Computed values

[diffusion Monte Carlo on cohesion (with LDA's fixed nodes, against r2SCAN+rVV10)] B3N3I2 in Cm: DMC correction to the cohesive energy = -0.11 eV per atom